## PdNi6Sn4 (P3m1)
PET-OMat-S (machine-learned potential) results
ΔE_f: -0.17 eV/atom

## Ag2HgSnS3Se (Pc, #7)
PBEsol results
ΔE_f: -0.16 eV/atom